Computed values

Sr2ScRuO6 in No. 148 by r2SCAN+D3(BJ) (remark: not the ground state) → calculated widest gap near the Fermi level 0.692 eV, calculated gap between filled and empty levels 0.692 eV
Sr3Cu2Ge3 in Cmcm, (010) surface, 11.4 Å film by DFT-PBEsol → work function 3.1 eV